{"compound": "Li₃Cu₂P₂", "space_group": "P4̄m2", "system": "wavelength: 633, thickness: 10", "method": "PBEsol, for the best-conducting or the mean polarisation", "energy of the lowest plasmon for the best-conducting or the mean polarisation [eV]": 1.73}
{"compound": "rocksalt hafnium monocarbide", "space_group": "Fm3̄m", "method": "PBEsol", "logarithmic mean energy of the phonons that couple [meV]": 38.5, "product of λ and the phonons' mean square energy [meV²]": 490}